N3 V1 W2 (space group P-62c, No. 190) was studied in PBEsol (remark: doubtful: the cell and its end members may not have kept one structure), where its energy of mixing from WN and VN in the P-6m2 structure equals -80.96 meV/atom.